Computed values

Task: estimate the PET-OMAD-S (machine-learned potential) result for TiTaZrAl5 (P4/mmm).
Answer: Hill shear modulus 66.09 GPa, polycrystalline Young's modulus (Hill) 165.1 GPa, second-order elastic constant C11 168.7 GPa, second-order elastic constant C12 96.86 GPa, second-order elastic constant C13 67.27 GPa and second-order elastic constant C33 185.7 GPa

Task: estimate the PET-OMat-S (machine-learned potential) result for SnGeSSe (R3m).
Answer: Hill shear modulus 20.87 GPa, polycrystalline Young's modulus (Hill) 52.02 GPa, second-order elastic constant C11 76.22 GPa, second-order elastic constant C12 21.84 GPa, second-order elastic constant C13 23.95 GPa and second-order elastic constant C33 35.80 GPa

Q: What does PET-OMAD-S (machine-learned potential) give for GaAl3Sb4 (P-4m2)?
A: The Hill shear modulus is 28.44 GPa, the polycrystalline Young's modulus (Hill) is 71.10 GPa, the second-order elastic constant C11 is 91.17 GPa, the second-order elastic constant C12 is 16.15 GPa, the second-order elastic constant C13 is 34.64 GPa and the second-order elastic constant C33 is 73.61 GPa.

Q: What does DFT-r2SCAN give for rock-salt CsCl?
A: The Hill shear modulus is 6.23 GPa, the polycrystalline Young's modulus (Hill) is 16.40 GPa, the second-order elastic constant C11 is 34.79 GPa, the second-order elastic constant C12 is 4.81 GPa and the second-order elastic constant C44 is 3.14 GPa.
As measured, CsCl (CsCl type, Pm-3m) has a shear modulus of 9.91 GPa (293 K, Hill average from single-crystal constants, ultrasonic pulse). As measured, CsCl (cubic, Pm-3m) has a Young's modulus of 25 GPa (polycrystal, 293 K).

Task: estimate the DFT-PBEsol result for Rb3AgCl4 (Pm-3m).
Answer: Hill shear modulus 9.21 GPa, polycrystalline Young's modulus (Hill) 24.12 GPa, maximum zone-centre vibrational frequency of the computational cell 167.3 cm^-1, Hill-averaged Poisson ratio 0.310, longitudinal sound velocity vl (polycrystalline) 3.140 km/s and vt (polycrystal) 1.647 km/s

Q: What does DFT-PBEsol give for antifluorite Rb2Se (Fm-3m) (0.5 GPa)?
A: The Hill shear modulus is 7.07 GPa, the polycrystalline Young's modulus (Hill) is 18.72 GPa, the second-order elastic constant C11 is 28.81 GPa, the second-order elastic constant C12 is 12.10 GPa and the second-order elastic constant C44 is 6.32 GPa.

Task: estimate the DFT (LDA) result for InAlN2 (R-3m) (with the lattice vectors of ScAlN2).
Answer: Hill shear modulus 177.9 GPa, polycrystalline Young's modulus (Hill) 446.3 GPa, second-order elastic constant C11 530.9 GPa, second-order elastic constant C12 184.2 GPa and second-order elastic constant C13 177.4 GPa

Task: estimate the DFT-PBE result for BaSrCd4As4 (C2/m).
Answer: Hill shear modulus 26.44 GPa, polycrystalline Young's modulus (Hill) 66.51 GPa, maximum zone-centre vibrational frequency of the computational cell 169.0 cm^-1, formation energy referenced to the P-3m1 phases of BaCd2As2 and SrCd2As2 4.160 meV per atom, Hill-averaged Poisson ratio 0.258 and longitudinal sound velocity vl (polycrystalline) 3.702 km/s